DFT results

Y4Co2InGa3 in Cm was studied in PET-OMat-S (machine-learned potential) (remark: doubtful: the cell and its end members may not have kept one structure), where its ΔH_mix relative to Y₂CoGa₂ (C2/m) and Y₂CoIn₂ (C2/m) equals 17.28 meV/atom.